[CHGNet 0.3.0 (machine-learned potential)] Ta₂O₅ (I4/mmm, #139) (remark: doubtful): energy relative to the Pmm2 structure = 54.34 meV/atom
[DFT (PBE)] BaSrZr₂O₆ (Cmmm, #65): energy relative to the Pmm2 structure = -3.67 meV/atom
[RPBE] Ta₂S₅ (Pbam, #55) (remark: doubtful: it includes the strain energy of another functional's geometry): energy relative to the Pmm2 structure = -107.0 meV/atom